First-principles data

At the B3LYP-D4/C-PCM level, the second transition state in the aqueous cleavage of the Si-Br bond of SiH2(SiH3)-Br (a cluster model of silicon after a halogen's etch) by HF2⁻ (3 further explicit waters, etchant at 1 mol/L, associative path; at this point: Si-O forms and Si-Br breaks) shows a Si-Br distance (bond to the leaving group) of 4.103 Å, a magnitude of the imaginary frequency of 70 cm-1, a Si-O distance (forming bond) of 3.275 Å and an angle between the forming bond and the bond to the leaving group of 52 degrees.